First-principles data

We ran r²SCAN+D3(BJ) on nitrogen-site carbon (CN) in w-BN (1 in 18) (remark: doubtful: it includes the strain energy of another functional's geometry) and found that its ΔE_sub is 4.71 eV.

When nitrogen-site sulfur (SN) (site 2 of 6) in YScInN₃ [Cm] (1 in 12) is calculated with GGA-PBEsol, the ΔE_sub is 1.11 eV.